Simulation summary

According to PBE, the (010) surface of CoPdSi2 (cobalt palladium silicide) (space group P21/m) (4.9 Å thin film) has a N(E) within ~0.2 eV of E_F of 0.569 states/eV per atom.
At the r2SCAN level, the (100) surface of NbSiAs (space group P4/nmm) (8.7 Å thin film) shows a N(E) within ~0.2 eV of E_F of 0.427 states/eV per atom.